amorphous 5:1:6 indium-gallium-zinc oxide, undefected by LAK on r2SCAN geometries (remark: such values missed their lab check, which had only other elements; a learned potential made the glass) => average absolute indium-115 quadrupole coupling constant C_Q (mean of 7 quenched samples) 194 MHz, mean ¹¹⁵In NQCC magnitude (C_Q, lowest of 7 quenched configurations) 181 MHz, mean absolute C_Q(¹¹⁵In), max. of 7 quenched samples 218 MHz, 1σ spread of the average magnitude of the ¹¹⁵In nuclear quadrupole coupling constant (C_Q) over 7 quenched structures 12 MHz